Simulation summary

Crystal; Space group; System; Theory; Result
BaW2O12As2; P2_1/c; -; r²SCAN; lattice thermal conductivity in its best direction at 300 K by the Boltzmann equation in r2SCAN 3.36 W/(m K)
Zn2GeTe4; I-42m; -; r²SCAN; lattice thermal conductivity in its best direction at 300 K by the Boltzmann equation in r2SCAN 5.64 W/(m K)
Ga2CuAsTe2; I-4m2; -; r2SCAN+rVV10; lattice thermal conductivity in its best direction at 300 K by the Boltzmann equation in r2SCAN 15.93 W/(m K)
BaAu2P4; Fddd; -; r²SCAN; lattice thermal conductivity in its best direction at 300 K by the Boltzmann equation in r2SCAN 4.35 W/(m K)
HfSi2O6; P42/mnm; temperature: 300, grain: 20; r²SCAN; "lattice thermal conductivity in its best direction at 300 K by the Boltzmann equation in r2SCAN 8.69 W/(m K); mean lattice thermal conductivity with one isotope of each element at 300 K by the Boltzmann equation in r2SCAN 8.27 W/(m K); share of the heat-carrying phonons' scattering that is by four-phonon collisions at 300 K by the Boltzmann equation in r2SCAN 4.1 %; free path beyond which half of the heat is carried at 300 K by the Boltzmann equation in r2SCAN 14.4 nm; lattice thermal conductivity along a at 300 K by the Boltzmann equation in r2SCAN 7.98 W/(m K); lattice thermal conductivity along b at 300 K by the Boltzmann equation in r2SCAN 7.98 W/(m K)"
AuRb3Ge4; Pmmn; -; r²SCAN; lattice thermal conductivity in its best direction at 300 K by the Boltzmann equation in r2SCAN 0.85 W/(m K)
γ-magnesium orthogermanate; -; -; r²SCAN; lattice thermal conductivity in its best direction at 300 K by the Boltzmann equation in r2SCAN 34.25 W/(m K)
CdCu2GeTe2S2; C2; -; r²SCAN; lattice thermal conductivity in its best direction at 300 K by the Boltzmann equation in r2SCAN 3.84 W/(m K)